DFT results

Within r2SCAN, an In atom (neighbours O at 2.09, 2.12, 2.21, 2.26 and 2.27 Å; nearest metal Ga at 2.93 Å; 2.42 Å from the defect) at an O vacancy holding one H (charge 0; as H on metal; the missing O was bonded to 1 In, 1 Ga and 2 Zn; nearest metals Ga at 1.8 Å, Zn at 2.1 Å, In at 2.4 Å, Zn at 2.6 Å and Ga at 2.6 Å) in melt-quenched amorphous InGaZnO4 (quench rate 270 K/ps) (remark: not checked against measurements; a learned potential made the glass; this method's Ga and In couplings were 30 to 70% too small in two measured radicals; the isotropic part lacks core polarization; this form is never the stable one in HSE06) is found to have a ¹¹⁵In isotropic hyperfine coupling constant of 1579 MHz, an A_min(¹¹⁵In) (hyperfine principal value of smallest magnitude) of 1502 MHz, a middle eigenvalue of the In-115 hyperfine matrix (ordered by magnitude) of 1507 MHz and a largest-magnitude principal value of the ¹¹⁵In hyperfine tensor of 1728 MHz.